Calculated properties

When an O atom (bonded to 1 In and 2 Ga; 3.53 Å from the defect) at an O vacancy holding one H (charge -1; as H on metal; the missing O was bonded to 2 In and 1 Ga; nearest metals In at 1.6 Å, In at 2.0 Å, In at 2.9 Å, In at 3.5 Å and Ga at 3.5 Å) in amorphous InGaZnO4 of low density (5.24 g/cm³) is calculated with DFT-r2SCAN (remark: such values missed their lab check; a learned potential made the glass; metals trap two of the electrons, and in HSE06 such forms are almost never as stable as charge +1; the sign means little, as η is near 1), the ¹⁷O quadrupolar coupling constant C_Q is 4.81 MHz and the asymmetry ηQ of the quadrupole coupling tensor is 0.97.